AuAgCu2 (Pmmm), (110) surface, 6.6 Å film by hybrid DFT (HSE06) → electronic DOS in a window of about ±0.2 eV centered on the Fermi energy 0.235 states/eV per atom
tetragonal CaPd₂Ag₄ (I4/mmm) by r2SCAN+D3(BJ)+SOC → electronic DOS in a window of about ±0.4 eV centered on the Fermi energy 0.313 states/eV per atom
rhombohedral Bi₂FeAlO₆ (R3̄), Co_Fe defect, 1 in 4 by hybrid DFT (HSE06) (remark: not the ground state; doubtful: it includes the strain energy of another functional's geometry) → substitution energy E_sub 1.3 eV
monoclinic ordered Sn₀.₂₅Ge₀.₇₅ (C2), V_Sn× defect (site 1 of 2), 36-atom cell by SCAN → electronic DOS in a window of about ±0.4 eV centered on the Fermi energy 0.225 states/eV per atom